DFT results

## Sc3Al in P63/mmc
r²SCAN results
E_form: -0.3 eV per atom

## MgZnHf2O6 in R3, No. 146
SevenNet-l3i5 (machine-learned potential) results
E_form: -2.9 eV per atom

## HfMoN2 in P-6m2
PET-MAD-S 1.6 (machine-learned potential) results
E_form: -1.1 eV per atom

## Y3Lu2AlO9 in P31m, No. 157
MACE-MPA-0 (machine-learned potential) results
E_form: -3.6 eV per atom

## BiSb3Te5Se, 2D sheet
GGA-PBEsol results
E_form: -0.1 eV per atom

## tetrataenite (FeNi)
GGA-PBEsol results
E_form: -0.1 eV per atom

## ZrTiSi2 in Pmn21
r²SCAN results
remark: doubtful: it includes the strain energy of another functional's geometry
E_form: -0.9 eV per atom

## MoGeSi in Cmcm, No. 63
GGA-PBE results
E_form: -0.3 eV per atom